First-principles data

r2SCAN+rVV10 gives a (0001)-oriented rhombohedral elemental antimony surface (R-3m) a specific surface energy of 0.30 J/m².
r²SCAN gives the (110) surface of MgZnSc6Ti8N16 (P222) a specific surface energy of 1.29 J/m².
r²SCAN gives the (001) surface of KNbSi2O7 (P4bm) (remark: may be polar) a specific surface energy of 0.76 J/m².
r²SCAN gives the (10-1) surface of Bi3NbO7 (P-1) (remark: perhaps lowered by a distortion) a specific surface energy of 0.63 J/m².
r2SCAN+rVV10 gives a (110)-oriented tetragonal CdGeRb2Te4 surface (I-42m) (remark: may be polar) a specific surface energy of 0.70 J/m².
r2SCAN+U gives a (2-1-13)-oriented rhombohedral Cr3FeO6 surface (R3) a specific surface energy of 1.86 J/m².
r2SCAN+rVV10 gives a (110)-oriented orthorhombic AsIZn2 surface (Pna2_1) a specific surface energy of 0.42 J/m².
r²SCAN gives a (110)-oriented orthorhombic Ag2AuRhS4 surface (Pbam) a specific surface energy of 0.54 J/m².
r2SCAN+rVV10 gives a (001)-oriented tetragonal BiScSe surface (P4/nmm) a specific surface energy of 0.49 J/m².
r²SCAN predicts that a (40-3)-oriented monoclinic Al5Ga6MgNb3O24 surface (Cm) (remark: may be polar) has a specific surface energy of 1.16 J/m².
r2SCAN+rVV10 gives the (011) surface of monoclinic NbO2 (niobium(IV) oxide) (P2_1/c) a specific surface energy of 1.37 J/m².
r²SCAN predicts that a (01-15)-oriented rhombohedral B2CNb2 surface (R-3m) has a specific surface energy of 1.76 J/m².
r²SCAN gives the (2-12) surface of Sc7Ti4N12 (P1) a specific surface energy of 1.30 J/m².
r²SCAN predicts that a (10-13)-oriented trigonal As3Co2NaTiW surface (P3m1) (spin polarization neglected) (remark: may be polar) has a specific surface energy of 1.47 J/m².
r²SCAN gives the (001) surface of orthorhombic PbBrF (lead bromide fluoride) (Pnma) a specific surface energy of 0.25 J/m².
r2SCAN+rVV10 predicts that the (102) surface of AgGaSi2P4 (I-42m) has a specific surface energy of 0.87 J/m².
r2SCAN+rVV10 predicts that a (10-17)-oriented rhombohedral BrIK2Na2Sb2Sn2 surface (R3m) (remark: may be polar) has a specific surface energy of 0.44 J/m².
r²SCAN gives a (010)-oriented monoclinic CuMgNaS4Si surface (Pc) a specific surface energy of 0.42 J/m².
r²SCAN predicts that a (101)-oriented tetragonal O4SnTi surface (I-4m2) has a specific surface energy of 0.88 J/m².
GGA-PBEsol gives the (111) surface of Bi3Ti3O11 (Pn-3) a specific surface energy of 0.81 J/m².
r²SCAN predicts that a (01-18)-oriented rhombohedral Hf2N4NbTi surface (R-3m) has a specific surface energy of 1.47 J/m².
r2SCAN+rVV10 gives a (10-13)-oriented trigonal As3Ca2GaInPt surface (P3m1) a specific surface energy of 0.82 J/m².
r²SCAN gives a (010)-oriented orthorhombic LuNdO6Sc2 surface (Pmn2_1) a specific surface energy of 1.39 J/m².
r²SCAN gives the (110) surface of tetragonal Mo2B (dimolybdenum boride) (I4/m) a specific surface energy of 3.27 J/m².